Calculated properties

Within PBEsol, TiO2 (P3221) is found to have a computed band gap of 3.39 eV. Experiment gives TiO2 (phase not stated) a band gap of 3.0 eV (bulk).

YAl3N4 (Pm-3m) was studied in PBE, where its hole effective mass (harmonic mean over directions) equals 0.407 m₀.

Ta₈CN₇ (Pm) (-1.5% strain applied along the [100] axis) was studied in r2SCAN, where its computed band gap equals 0.00 eV.

NbSeTe (P-6m2) (ordered, space group P-6m2, 35% unlike pairs) was studied in rVV10 (remark: doubtful), where its density of states within about 0.4 eV of the Fermi energy equals 0.806 states/eV per atom.

Within PBEsol, NbTiN₂ (R3m) is found to have an atomic volume of 12.4 Å^3/atom.

cubic CaVO₃ (Pm-3m) (at 3 GPa) was studied in PBE+U (remark: doubtful), where its net magnetization equals 0.20 μ_B/atom.

CuHP₂O₆ (R32) was studied in MACE-MPA-0 (machine-learned potential), where its atomic volume equals 8.0 Å^3/atom.

Within HSEsol, MgZn₅Se₃Te₃ (P3m1) (at the lattice parameters of CdZn₅Se₃Te₃) is found to have a computed band gap of 1.54 eV.

In4GaP4As (Cm) (-1% biaxial strain in the (001) plane) was studied in PBE, where its hole effective mass (harmonic mean over directions) equals 0.113 m₀.

Within PBE, SrCo₂O₃ (Cmmm) is found to have a heat of formation of -1.42 eV atom⁻¹.

Within rev-vdW-DF2, GeBiInS₄ (R3m) is found to have a computed band gap of 0.16 eV.

Within LDA, B2NAs (P-6m2) is found to have an atomic volume of 12.8 Å^3/atom.

Within PBEsol, ordered Mg₀.₄Zn₀.₆O (I-4m2) is found to have a computed band gap of 1.33 eV. When Mg0.4Zn0.6O (alloy, wurtzite, P63mc) is measured, the optical gap is 4.35 eV (film, 298 K, direct-gap plot, excitonic edge, barrier layer, optical transmittance).

YGaAl₂N₄ (P3m1) (-3% strain applied along the [0001] axis) was studied in HSEsol, where its computed minimum direct band gap equals 3.605 eV.

Within PBE, CaGeMoO₆ (P312) (at the lattice parameters of SrGeMoO₆) is found to have a mean nearest-neighbour (NN) spacing of 2.005 Å and an avg. NN distance at the Ca site (6 neighbors) of 2.538 Å.

Hf₂ZrSe₅Te (Cm) (-3% isotropic strain within the (100) plane) was studied in optB88-vdW, where its computed band gap equals 0.00 eV.

Within r2SCAN, RuRh (C2) (+1% biaxial strain in the (010) plane) is found to have a density of states within about 0.2 eV of the Fermi energy of 0.962 states/eV per atom and an avg. in-plane stress (+ = tension) of 5.992 GPa.

Within HSE06@PBE, HfMoO₅ (Pmn2₁) (at 4 GPa) is found to have a computed minimum direct band gap of 2.405 eV.

double perovskite MgLa₂TiO₆ (at 9 GPa) was studied in LAK, where its computed minimum direct band gap equals 3.911 eV.

L12 PtNi3 (Pm-3m) (on the lattice of PtCu3) was studied in PBE (remark: without LO-TO splitting), where its ω_max(Γ) equals 211 cm-1.

Within r2SCAN, PtSSe (P3m1) (ordered, space group P3m1, 40% unlike pairs) (remark: doubtful: it includes the strain energy of another functional's geometry) is found to have an energy difference ΔE with respect to the P3m1 arrangement having 60% dissimilar-atom pairs of 1.690 meV atom⁻¹.

CuCdZn₂O₄ (Pm) was studied in optB88-vdW, where its atomic volume equals 12.8 Å^3/atom.

Within PBE, Cu2NBr (P3m1) (on the lattice of Ni2NBr) is found to have a mean nearest-neighbour (NN) spacing of 2.014 Å and a mean distance between the Cu site and its first-shell neighbors of 1.897 Å.

Within PBEsol, NbTi₃O₈ (P2/m) (-0.5% isotropic strain within the (010) plane) is found to have a ΔE vs. the undeformed cell of 0.902 meV atom⁻¹ and an avg. in-plane stress (+ = tension) of -1.913 GPa.